P adlayer on the Al-terminated Ni$_2$Al$_3$(10-11) surface, supercell area of 1.21 nm² by r2SCAN+rVV10//rev-vdW-DF2 (remark: not checked against measurements) → mean formation energy per adsorbate (10.8 per nm², against PH3(g) and H2(g)) -0.77 eV, mean formation energy per adsorbate (12.4 per nm², against PH3(g) and H2(g)) -0.63 eV, mean formation energy per adsorbate (13.2 per nm², against PH3(g) and H2(g)) -0.58 eV